Calculated properties

[r²SCAN] Si [Fd-3m], cleavage through a sheet of Sb on Si sites in the (111) plane, 1.95 Sb per nm² or 1 per 4 primitive cells of the plane, neutral cell, cut between atomic planes 2.36 Å apart (remark: on a k-mesh that may miss the band edges): calculated band gap at large rigid separation = 0.48 eV